At the DFT (PBEsol) level, InAlMo2O8 in P-3m1 (+1% biaxial strain in the (0001) plane) shows a mean atomic volume of 16.2 Å³ per atom. According to r2SCAN+D4, Na2BiIO6 in Fm-3m (remark: doubtful: it includes the strain energy of another functional's geometry) has a formation enthalpy of -1.19 eV atom⁻¹. According to BEEF-vdW, PdAu4Sn in C2/m (+0.75% biaxial strain in the (010) plane) has a near-Fermi-level density of states (DOS, window half-width ≈ 0.2 eV) of 0.360 states/eV per atom. At the r2SCAN+SOC level, Mo2SiP in Pmn21 shows a formation enthalpy of -0.43 eV atom⁻¹.